DFT results

Q: What does the filling of voids (a learned potential's choice of filling) give for spinel manganese dioxide (element: Na)?
A: The sodium atoms accommodated per host formula unit is 0.5.